formula	space group	theory	remark	ω_max(Γ) [cm-1]
Heusler LuPd2In	Fm-3m	DFT-PBEsol	without LO-TO splitting	141